First-principles data

At the r2SCAN meta-GGA level, TiNbCN in I-4m2 (remark: doubtful: it includes the strain energy of another functional's geometry) shows a ΔH_mix relative to TiNbN2 (P4/mmm) and TiNbC2 (P4/mmm) of -39.21 meV/atom.